Task: estimate the MACE-MPA-0 (machine-learned potential) result for CdMn2TiO6 (R3).
Answer: c44 37.38 GPa, Poisson's ratio νH in the Hill approximation 0.347, vL (polycrystal) 6.488 km/s, shear sound speed (polycrystalline) 3.141 km/s and θD from the mean sound velocity 466.7 K

Q: What does EAM (force field) give for Au3Ag2 (C2/m)?
A: The GH is 32.78 GPa, the E_Hill is 91.31 GPa, the Poisson's ratio νH in the Hill approximation is 0.393, the vL (polycrystal) is 3.414 km/s, the shear sound speed (polycrystalline) is 1.433 km/s and the θD from the mean sound velocity is 188.4 K.

Task: estimate the r2SCAN result for Pb3Zn2Te5 (I-4m2).
Answer: minimum optical phonon frequency ω_min at the Γ point (imaginary modes negative) -26.27 cm⁻¹

Task: estimate the r2SCAN result for wurtzite ZnS (P63mc) (+1.5% shear strain between [0001] and [11-20]).
Answer: ΔE vs. the undeformed cell 0.385 meV per atom and τ 0.433 GPa

Task: estimate the r2SCAN result for Ta2WMoP4 (P3m1).
Answer: electronic density of states near the Fermi level (within about 0.2 eV) 0.414 states/eV per atom

Task: estimate the LDA (VWN) result for Te (tellurium) (Pm-3m) (at p = 4.5 GPa).
Answer: electronic density of states near the Fermi level (within about 0.2 eV) 0.518 states/eV per atom, average Fermi velocity 16.59 10⁵ m/s, polarization-averaged intraband plasma energy 11.40 eV and product of resistivity and electron mean free path, averaged over directions 6.301 10⁻¹⁶ Ω m²

Q: What does HSE06 give for InAl3P2Sb2 (Cm) (under biaxial strain of -1% in the (001) plane)?
A: The d_max from Al to its first coordination shell is 2.682 angstrom and the strain perpendicular to the (001) plane is 0.811 %.

Task: estimate the mBEEF result for RbMgZnBO3Br2 (R3).
Answer: formation enthalpy -2.28 eV atom⁻¹